Simulation summary

formula & symmetry & case & method & calculated band gap [eV] & experiment \\
\hline
Cu1 Hg2 In1 Se4 & I$\bar{4}$ & - & PBEsol+D3 & 0.00 & - \\
Ca1 Li2 Na2 P2 & R$\bar{3}$m & - & r²SCAN+D4 & 1.64 & - \\
Mo2 S1 Se1 Te2 & Pm & - & optB88-vdW & 0.00 & - \\
Hf1 O8 Si1 Sn2 & Cmmm & in the Sn$_2$GeSiO$_8$ lattice & DD-RSH-CAM+SOC & 6.55 & - \\
Hf2 Nb1 Se2 Te4 & P3m1 & - & DFT (PBEsol) & 0.00 & - \\
L10 titanium monoaluminide & - & -2% uniaxial deformation along [001] & HISS & 0.00 & unstrained TiAl (phase not stated): band gap 0 eV (metallic, no gap) \\
zircon-type bismuth vanadium tetraoxide & - & +0.8% uniaxial deformation along [100] & PBE0 & 4.63 & - \\
Al2 B1 Ga1 P4 & Amm2 & - & HSE06 hybrid DFT & 1.68 & - \\